Computed values

- TaNbN$_{2}$ (Imm2), +3% biaxial strain parallel to (001), zero out-of-plane strain: DFT-PBEsol mean nearest-neighbour (NN) spacing 2.259 Å, minimum first-shell distance around Nb 2.266 Å, distance from Nb to its farthest first-shell neighbor 2.290 Å
- Cs2BaSnBr2Cl4 (I4/mmm), on the lattice of Cs2PbSnBr2Cl4: DFT-r2SCAN mean nearest-neighbour (NN) spacing 3.017 Å, average nearest-neighbor distance at the 6-coordinate Ba site 2.941 Å
- Hf$_{3}$SnSSe$_{7}$, 2D sheet: DFT-PBEsol mean nearest-neighbour (NN) spacing 2.623 Å, vertical distance between the top and bottom atoms 3.392 Å, a 3.715 Å, b-axis length 12.97 Å, average nearest-neighbor distance at the 6-coordinate Sn site 2.688 Å
- Zn$_{6}$TeSe$_{5}$ (R32), with the lattice vectors of Mn$_{6}$TeSe$_{5}$: DFT-PBE mean nearest-neighbour (NN) spacing 2.614 Å, average nearest-neighbor distance at the 8-coordinate Zn site 2.814 Å
- GeSi$_{7}$ (Cm), with the lattice vectors of SnSi$_{7}$: DFT-PBEsol mean nearest-neighbour (NN) spacing 2.399 Å, average nearest-neighbor distance at the 4-coordinate Ge site 2.438 Å
- Zn$_{2}$STe (P3m1), -2.25% biaxial strain parallel to (11$\bar{2}$0), zero out-of-plane strain: DFT-PBEsol mean nearest-neighbour (NN) spacing 2.364 Å, minimum first-shell distance around Zn 2.279 Å, distance from Zn to its farthest first-shell neighbor 2.583 Å
- Nb$_{2}$W$_{2}$Se$_{7}$Te (Cm), +3% biaxial strain parallel to (100), zero out-of-plane strain: PBE+D3(BJ) mean nearest-neighbour (NN) spacing 2.580 Å, minimum first-shell distance around Te 2.748 Å, distance from Te to its farthest first-shell neighbor 2.808 Å
- WSeTe, sheet, -1% biaxial strain in its plane: DFT-PBEsol mean nearest-neighbour (NN) spacing 2.588 Å, vertical distance between the top and bottom atoms 3.521 Å, minimum first-shell distance around W 2.531 Å, distance from W to its farthest first-shell neighbor 2.700 Å